The reaction Zr(NMe2)4 → Zr(NMe2)3* + NMe2* (Zr(NMe2)4 = tetrakis(dimethylamido)zirconium) at a full inhibitor layer of aniline (bound by aniline → C6H6N* + ½ H2; 2.7 per nm²) on clean W(110) surface (1.48 nm² surface unit cell, gas-phase pressure of 10 Pa) was studied in transition-state theory on r2SCAN+rVV10 (remark: not checked against measurements; an unconfirmed saddle; with estimated vibrations), where its log10 A (s⁻¹), reaction from the adsorbed state, 250 °C equals 8.4 and its log k (base 10, k in s⁻¹) for the surface reaction from the adsorbed state at 250 °C equals -10.8.

Within transition-state theory on optB88-vdW//r2SCAN+rVV10, (cyclopentadienyl)tris(dimethylamido)zirconium adsorbed on a full inhibitor layer of butanethiol (bound by BuSH + OH* → C4H9S* + H2O; 3.3 per nm²) on amorphous HfO₂ surface bearing 6.7 OH groups per nm² (1.19 nm² surface unit cell, gas-phase pressure of 10 Pa) (remark: not checked against measurements; one patch of a glass that a learned potential made; with estimated vibrations) is found to have a log10(equilibrium coverage) of the molecularly adsorbed species at 250 °C, as a fraction of sites and with reactions neglected of -5.4.

Bis(cyclopentadienyl)cobalt adsorbed on a full inhibitor layer of acetylacetone (enol) (bound by Hacac → C5H7O2* + ½ H2; 2.5 per nm²) on bare Ru(0001) (1.57 nm² cell) was studied in r2SCAN+rVV10, where its d(H_mol···O_inh), shortest equals 2.30 Å, its precursor Co height relative to the top of the undisturbed layer (highest heavy atom) equals -0.1 Å and its net QTAIM (Bader) charge of the adsorbed species equals 0.29 e.

Within rev-vdW-DF2//r2SCAN+rVV10, the reaction Ru(EtCp)2 → C14H17Ru* + H* (by C-H scission; Ru(EtCp)2 = bis(ethylcyclopentadienyl)ruthenium) at a full inhibitor layer of 1,2-ethanedithiol (bound by ethanedithiol → C2H5S2* + ½ H2; 6.1 per nm²) on bare Cu(111) (1.48 nm² cell) (remark: not checked against measurements; a surface atom is drawn up, over an unknown barrier; from a constrained structure, not a true saddle) is found to have a transition-state level, with the zero of energy at the separated reactants of 2.20 eV, an Ea from the adsorbed state of 2.84 eV and a transition-state energy difference between the inhibited and uninhibited surfaces (inhibited − uninhibited, each at its best site) of 1.86 eV.

Within r2SCAN+rVV10, tricarbonyl(trimethylenemethane)ruthenium adsorbed on a full inhibitor layer of octylphosphonic acid (bound by OctPO3H2 + OH* → PC8H18O3* + H2O; 4.1 per nm²), less one molecule per cell, on amorphous SiO2 with 4.1 OH per nm² (1.45 nm² cell) (remark: one patch of a glass that a learned potential made; the reference layer relaxed to a lower form; the slab has a lower form) is found to have a d(C_mol···H_inh), shortest of 2.64 Å, a precursor Ru height relative to the top of the undisturbed layer (highest heavy atom) of 1.2 Å and a net QTAIM (Bader) charge of the adsorbed species of 0.00 e.

The reaction Ru(tmm)(CO)3 → Ru(tmm)(CO)2* + CO* (Ru(tmm)(CO)3 = tricarbonyl(trimethylenemethane)ruthenium) at a full inhibitor layer of 1,3-dimethylimidazol-2-ylidene (bound by IMe → C5H7N2* + ½ H2; 3.4 per nm²) on clean (100)-oriented TiN surface (1.78 nm² surface unit cell, gas-phase pressure of 10 Pa) was studied in transition-state theory on optB88-vdW//r2SCAN+rVV10 (remark: not checked against measurements; an unconfirmed saddle; its electronic state is in doubt; with estimated vibrations), where its Arrhenius activation energy of the reaction from the adsorbed state at 250 °C equals 1.06 eV, its log k (base 10, k in s⁻¹) for the surface reaction from the adsorbed state at 250 °C equals 1.1 and its log10 of the forward turnover frequency in s⁻¹ at 250 °C, neglecting the reverse reaction equals -4.9.